Simulation summary

r2SCAN with semicore states run on amorphous InGaZnO4 of low density (5.53 g/cm³), Ga atom (bonded to 4 O at 1.83 to 1.88 Å), defect-free, quenched sample 7 (remark: such values missed their lab check; a learned potential made the glass) finished: NQCC C_Q for Ga-71 = 19.6 MHz